Crystal  Symmetry  Case  Method  Remark  Result  measured
HfFe2  Fd-3m  spins ferromagnetic  PBEsol  -  total magnetic moment per atom 1.0 μB/atom  HfFe2 (MgCu2 type, Fd-3m): saturation moment per atom 0.973 μB
In3GaP2As2  Cm  -  revPBE  doubtful: so small a gap may close between the k-points  theoretical E_gap 0.0 eV  -
Mg4NPCl2  #119  -  PBE+D3  -  theoretical minimum direct band gap 1.834 eV  -
spinel FeIn2S4  -  -  r2SCAN  -  electronic density of states near the Fermi level (within about 0.4 eV) 0.311 states/eV per atom; spin polarization near the Fermi level -99.90 %; highest spin magnetic moment among all atomic sites 3.254 Bohr magnetons  -
AuInSn  #216  at the lattice parameters of PtInSn  PBEsol  -  electronic density of states near the Fermi level (within about 0.2 eV) 0.292 states/eV per atom; mean Fermi speed 11.30 10⁵ m/s  -
Ta3Mo4  #12  -  SCAN  doubtful: it includes the strain energy of another functional's geometry  formation energy per atom -0.2 eV/atom  -
Mg6As2BiSb  #40  -  SevenNet-l3i5 (machine-learned potential)  -  Voigt–Reuss–Hill shear modulus 16.75 GPa; Hill Young's modulus EH 43.68 GPa; max. Γ phonon freq. (computed cell) 264.9 cm^-1; E − E(Fmm2 ordering) 13.26 meV atom⁻¹  -
cubic BAs  F-43m  -  PBE  -  formation energy per atom 0.0 eV/atom  -
LuB6  Pm-3m  -  PBEsol  -  bulk modulus B 178 GPa  -
TmFe2C2  #70  -  PBE  -  formation energy per atom -0.3 eV/atom  -
Y4CdAs4S  #160  -  PBE  without LO-TO splitting  maximum zone-center phonon frequency (no LO-TO splitting) 311 cm^-1  -
WPI  #187  -  PBE+D3(BJ)  -  ρ 9.680 g cm⁻³; average nearest-neighbor distance 2.616 Å; a-axis length 3.333 Å; c 12.19 Å; average I-site bond length (3 nearest neighbors) 2.795 Å  -